DFT results

Task: estimate the DFT-LDA result for the (10-10) surface of 4H-Ge [P63/mmc] (6.9 Å film, hydrogen-capped).
Answer: ionization potential 4.5 eV